W2RuPt (space group I4/mmm), (100) surface, 3.9 Å film; r2SCAN+SOC; work function 4.5 eV
Al4 Cu1 Ni2 (space group R3m), (11-20) facet, slab thickness = 6.9 Å; vdW-DF2; work function 4.5 eV
Ca1 Mg5 Sn6 (space group C2/m), (010) facet, slab thickness = 14.3 Å; rev-vdW-DF2; work function 4.0 eV
ordered Ba<sub>0.5</sub>Ca<sub>0.5</sub>As (space group P-6m2), (11-20) facet, slab thickness = 7.1 Å; r2SCAN (remark: doubtful); work function 2.6 eV